DFT results

r2SCAN+U run on iron(II) orthogermanate [I41/a], at 300 K finished: 100 × τ_4ph⁻¹/τ_total⁻¹ for heat-carrying modes = 4, Wigner coherence term as a percentage of total κ_L = 5